Simulation summary

* aminated m-HfO2(001) (3.8 μ-NH2 and 3.8 μ-OH per nm²), Mo(CO)6 adsorbed, surface cell area 1.06 nm²: ωB97M-V//r2SCAN+rVV10 (remark: not checked against measurements; the slab has a lower form) molecular adsorption energy (negative if bound) -0.70 eV
* TiN(111) with a full monolayer of O at the next-layer N lattice sites and 1/3 ML H bonded to O, reaction C6H11O* + H* → C6H12O at a full inhibitor layer of 3-hexyne (bound by hexyne + H* → C6H11*; 3.1 per nm²), surface cell area 1.62 nm²: r2SCAN+rVV10 (remark: this method missed its lab check on layers' densities and losses) activation barrier 1.82 eV, reaction energy (to the adsorbed products) 1.66 eV, reaction energy (to the separated products) 2.56 eV, desorption energy of the gaseous product 0.91 eV
* clean W(110), bis(ethylbenzene)molybdenum adsorbed on a full inhibitor layer of butanethiol (bound by BuSH → C4H9S* + ½ H2; 6.1 per nm²), surface cell area 1.48 nm²: optB88-vdW//r2SCAN+rVV10 (remark: not checked against measurements; a structure isn't fully relaxed) molecular adsorption energy (negative if bound) -0.77 eV
* bare Cu(111), hydridodimethylaluminium adsorbed on a full inhibitor layer of aniline (bound by aniline → C6H6N* + ½ H2; 5.4 per nm²), 1.48 nm² cell, gas at 10 Pa: transition-state theory on rev-vdW-DF2//r2SCAN+rVV10 (remark: not checked against measurements; with estimated vibrations) log10 of the equilibrium fractional coverage by the intact molecule, ignoring reactions (250 °C) -9.0
* amorphous SiO2 with 4.1×10¹⁴ OH/cm², reaction O-H* + HfCl4 → O-HfCl3* + HCl at a full inhibitor layer of (tert-butyl)(dimethylamino)dimethylsilane (bound by SiMe2(tBu)(NMe2) + H* → SiC6H15* + C2H7N; 2.1 per nm²), less one molecule per cell,, surface cell area 1.45 nm²: ωB97M-V//r2SCAN+rVV10 (remark: not checked against measurements; one patch of a glass that a learned potential made; the slab has a lower form) transition-state energy (relative to the separated reactants) -0.69 eV, activation barrier (from the adsorbed state) 0.63 eV, shift of the transition-state energy by the inhibitor (inhibited less uninhibited surface, each at its best site) 0.03 eV, reaction energy (from the separated reactants to the adsorbed products) -0.92 eV, reaction energy (from the separated reactants to the separated products) -0.61 eV
* clean Ru(0001), tricarbonyl(trimethylenemethane)ruthenium adsorbed on a full inhibitor layer of 1,3-diisopropylimidazol-2-ylidene (bound by IiPr → C9H15N2* + ½ H2; 1.9 per nm²), less one molecule per cell,, in-plane cell area 1.57 nm², pressure of the gas 10 Pa: transition-state theory on rev-vdW-DF2//r2SCAN+rVV10 (remark: not checked against measurements; with estimated vibrations) log10 of the equilibrium fractional coverage by the intact molecule, ignoring reactions (250 °C) 0.0
* Si0.5Ge0.5(100)-(2×1):H (1 H per dimer atom), tetrakis(ethylmethylamido)hafnium adsorbed, in-plane cell area 1.22 nm², pressure of the gas 10 Pa: transition-state theory on r2SCAN+rVV10 (remark: not checked against measurements; crowded by its periodic images; one random arrangement of the alloy) log10 of the equilibrium fractional coverage by the intact molecule, ignoring reactions (250 °C) -8.2